DFT results

gas-phase dissociative electron attachment e⁻ + GeMe3(NEt2) → GeMe3 + NEt2⁻ / ωB97M-V//ωB97X-D3(BJ) (remark: not checked against measurements) / thermochemical threshold energy at 0 K: 2.52 eV
the gas-phase dissociative ionization e⁻ + ZrCp(NH2)3 → Zr(NH2)3 + Cp⁺ + 2 e⁻ / PBE0-D3(BJ)//ωB97X-D3(BJ) (remark: not checked against measurements) / thermochemical threshold energy at 0 K: 12.23 eV
gas-phase dissociative electron attachment e⁻ + Co(EtCp) → Co + EtCp⁻ / ωB97M-V//ωB97X-D3(BJ) (remark: not checked against measurements; unsure, as CCSD(T) disagrees) / thermochemical threshold energy at 0 K: 1.28 eV
capture of a free electron by vapor-phase Mn(O2CH)2 with dissociation to Mn(O2CH)⁻ + O2CH / r2SCAN-D4//ωB97X-D3(BJ) (remark: not checked against measurements) / thermochemical threshold energy at 0 K: 3.90 eV
F-atom loss on electron ionization of gaseous TiF4(OH2) (products: TiF3(OH2)⁺ + F + 2 e⁻) / r2SCAN-D4//ωB97X-D3(BJ) (remark: not checked against measurements) / thermochemical threshold energy at 0 K: 12.98 eV
dissociative electron attachment to gas-phase COF2 yielding O⁻ and CF2 / CCSD(T)//ωB97X-D3(BJ) (remark: not checked against measurements) / thermochemical threshold energy at 0 K: 5.30 eV
gas-phase DEA channel AgCl(C2H4) + e⁻ → Ag(C2H4)⁻ (as loosely bound fragments) + Cl / PBE0-D3(BJ)//ωB97X-D3(BJ) (remark: not checked against measurements) / thermochemical threshold energy at 0 K: 3.02 eV
electron-induced loss of a singly charged bromine cation from gas-phase SiClBr2 leaving neutral SiClBr and 2 free electrons / r2SCAN-D4//ωB97X-D3(BJ) (remark: not checked against measurements) / thermochemical threshold energy at 0 K: 14.29 eV
electron-induced loss of a singly charged hydrogen cation from gas-phase GeH2 leaving neutral GeH and 2 free electrons / B2GP-PLYP-D3(BJ)//ωB97X-D3(BJ) (remark: not checked against measurements) / thermochemical threshold energy at 0 K: 16.41 eV
gas-phase dissociative ionization e⁻ + SiH3(iPr-amd) → SiH2(iPr-amd) + H⁺ + 2 e⁻, iPr-amd: N,N'-diisopropylacetamidinato / ωB97M-V//ωB97X-D3(BJ) (remark: not checked against measurements) / thermochemical threshold energy at 0 K: 17.16 eV
electron-induced loss of a singly charged chlorine cation from gas-phase LaCl2Br leaving neutral LaClBr and 2 free electrons / r2SCAN-D4//ωB97X-D3(BJ) (remark: not checked against measurements) / thermochemical threshold energy at 0 K: 18.31 eV
ionizing electron–Sn(NH2) collision yielding NH2⁺ + Sn + 2e in the gas phase / B2GP-PLYP-D3(BJ)//ωB97X-D3(BJ) (remark: not checked against measurements; an atom's spin-orbit lowering may be too small) / thermochemical threshold energy at 0 K: 14.11 eV
reaction TaH2Cl(g) + e⁻ → TaH2⁻(g) + Cl(g) / PBE0-D3(BJ)//ωB97X-D3(BJ) (remark: not checked against measurements; a ground state's spin is unsure) / thermochemical threshold energy at 0 K: 4.39 eV
gas-phase dissociative ionization e⁻ + Pd(allyl)H → PdH + allyl⁺ + 2 e⁻ / PBE0-D3(BJ)//ωB97X-D3(BJ) (remark: not checked against measurements) / thermochemical threshold energy at 0 K: 10.23 eV
gas-phase ion-pair formation e⁻ + ZrEtCl3 → ZrCl3⁻ + C2H5⁺ + e⁻ / CCSD(T)//ωB97X-D3(BJ) (remark: not checked against measurements; a ground state's spin is unsure) / thermochemical threshold energy at 0 K: 9.48 eV
gas-phase dissociative ionization e⁻ + Et2S → CH3CHSCH2CH3 + H⁺ + 2 e⁻, parent molecule: diethyl sulfide / PBE0-D3(BJ)//ωB97X-D3(BJ) (remark: not checked against measurements) / thermochemical threshold energy at 0 K: 17.36 eV